Simulation summary

OFR2 predicts that MgIr2Ga2 [P4/mbm] (under 1.5 GPa pressure) has an atomic volume of 14.8 A^3/atom.
SevenNet-l3i5 (machine-learned potential) predicts that TaIr [Pmma] has an E_form of -0.58 eV/atom.